First-principles data

| crystal | case | functional | remark | result |
|---|---|---|---|---|
| the reaction SiH3F* → SiH2F* + H* on Si-terminated hexagonal MoSi2(10-11) | - | rev-vdW-DF2 | the saddle is mainly another motion than the bond's breaking | Si-H distance in the transition state (breaking bond) 1.52 Å; magnitude of the transition state's imaginary frequency (rigid slab) 56 cm-1; net Bader charge on the adsorbate in the transition state -0.04 e; zero-point correction to the forward barrier -0.02 eV |
| cyclo[CH(SiH)CHCHCHCH]* → cyclo[CH(Si)CHCHCHCH]* + H* on Co/Si-terminated CoSi₂(110) | - | rev-vdW-DF2 | the saddle has no imaginary mode on a rigid slab | Si-H distance in the transition state (breaking bond) 1.87 Å; net Bader charge on the adsorbate in the transition state 0.00 e; zero-point correction to the forward barrier -0.06 eV |
| bond scission of adsorbed SiH₂N(CH₃)₂ that gives SiHN(CH₃)₂* and H* on molybdenum (111) | - | rev-vdW-DF2 | - | Si-H distance in the transition state (breaking bond) 1.88 Å; magnitude of the transition state's imaginary frequency (rigid slab) 554 cm-1; net Bader charge on the adsorbate in the transition state -0.75 e; zero-point correction to the forward barrier -0.06 eV |
| reaction cyclo[CH(SiH)CHCHCHCH]* → cyclo[CH(Si)CHCHCHCH]* + H* on Si-terminated ZrSi2(021) (axes c < a < b) | - | rev-vdW-DF2 | the barrier may be too low, as DFT didn't follow the whole path | Si-H distance in the transition state (breaking bond) 2.06 Å; magnitude of the transition state's imaginary frequency (rigid slab) 660 cm-1; net Bader charge on the adsorbate in the transition state -0.44 e; zero-point correction to the forward barrier -0.07 eV |
| the reaction Si3H8* → SiH3SiHSiH3* + H* on Si-terminated C49-TiSi2(021) (axes a < c < b) | - | rev-vdW-DF2 | further bonds break past the saddle | Si-H distance in the transition state (breaking bond) 1.89 Å; magnitude of the transition state's imaginary frequency (rigid slab) 34 cm-1; net Bader charge on the adsorbate in the transition state -0.69 e; zero-point correction to the forward barrier -0.01 eV |
| H elimination from adsorbed cyclo[CH(SiH)CHCHCHCH] to adsorbed cyclo[CH(Si)CHCHCHCH] plus adsorbed H on the Si-terminated NiSi₂(111) surface | - | rev-vdW-DF2 | - | Si-H distance in the transition state (breaking bond) 2.00 Å; magnitude of the transition state's imaginary frequency (rigid slab) 867 cm-1; net Bader charge on the adsorbate in the transition state -1.08 e; zero-point correction to the forward barrier -0.10 eV |
| dissociation of adsorbed SiHCl₃ into SiCl₃* and H* on Si-terminated NbSi₂(101̄2) | - | rev-vdW-DF2 | the saddle is mainly another motion than the bond's breaking | Si-H distance in the transition state (breaking bond) 1.55 Å; magnitude of the transition state's imaginary frequency (rigid slab) 85 cm-1; net Bader charge on the adsorbate in the transition state -0.19 e; zero-point correction to the forward barrier -0.04 eV |
| H loss from adsorbed Si₂H₆ to give SiH₃SiH₂* and H* on the Ni/Si termination of NiSi(111) in the presence of preadsorbed Si (2.6 atoms nm⁻²) | A = 1.16 nm² | rev-vdW-DF2 | - | Si-H distance in the transition state (breaking bond) 1.70 Å; magnitude of the transition state's imaginary frequency (rigid slab) 93 cm-1; net Bader charge on the adsorbate in the transition state -0.04 e; zero-point correction to the forward barrier -0.03 eV |